Simulation summary

Calculations on Ru₄SiGe [Pmn2₁] with r2SCAN yield a volume of 13.4 Å³ per atom.

Calculations on Ni₃Cu₃Ga₂ [Pmmm] (under biaxial strain of -3% in the (010) plane) with PBEsol yield a density of states within about 0.2 eV of the Fermi level of 0.395 states/eV per atom, an energy relative to the unstrained cell of 17.48 meV/atom and a mean in-plane stress, positive in tension of -8.704 GPa.

With LAK, we obtain for BaTiSe₃ [P3m1] (in the BaTiS₃ lattice) a mean electron effective mass of 0.92 electron masses.

Calculations on Ta3Ni5 [Cmmm] with PET-OMat-S (machine-learned potential) yield a formation energy of -0.18 eV per atom.

Calculations on LaIn₂ [P6/mmm] with MACE-MPA-0 (machine-learned potential) yield a formation energy of -0.52 eV per atom.

With r2SCAN, we obtain for Lu₂CrAlO₆ [P4/mmm] (remark: not the ground state) a net magnetic moment of 0.30 μB per atom.

Calculations on C₆H₁₂O₆Re₂S₂ [P1̄] (at p = 8 GPa) with HSE06 (remark: doubtful) yield a hole mass (harmonic mean over directions) of 3.019 m_e.

With PET-OMAD-S (machine-learned potential), we obtain for Hf₂MgC [Cmcm] a formation energy of -0.50 eV per atom.

With PBEsol, we obtain for AlCo₂Cu₅ [C2/m] a density of 8.477 g/cm³, a mean distance to the nearest neighbour of 2.486 Å, a lattice constant a of 7.997 Å, a lattice constant b of 3.566 Å, a lattice constant c of 7.092 Å and a β of the conventional cell of 116.3 °.

With HSE12, we obtain for FeGa5 [I4/mcm] a net magnetic moment of 0.42 μB per atom.

With PBEsol+DMFT, we obtain for Mn3Fe3PtCo [P4mm] (-0.75% biaxial strain in the (001) plane) a largest lasting moment of a d shell in the paramagnet of 1.226 μB, a largest instantaneous moment of a d shell of 2.267 μB and a mass enhancement of the quasiparticles of 2.410.

Calculations on LaPdAs [I4₁md] with BEEF-vdW yield a bulk modulus of 88 GPa.

Calculations on wolframite-type ScTaO4 [P2/c] (+1.2% uniaxial strain along [010]) with vdW-DF-C09 (remark: doubtful) yield a mean electron effective mass of 3.25 electron masses.

Calculations on VMnCoPd [Pmmm] with r2SCAN (remark: doubtful) yield a formation energy of -0.24 eV per atom.

With r2SCAN+D3(BJ), we obtain for InGa₃Tl₄Se₈ [P3m1] (under biaxial strain of +1% in the (0001) plane) a volume of 28.5 Å³ per atom.

With SevenNet-0 (machine-learned potential), we obtain for ScCoZn [Imma] (under biaxial strain of +2% in the (100) plane) an energy relative to the unstrained cell of 5.154 meV/atom and a mean in-plane stress, positive in tension of 2.713 GPa.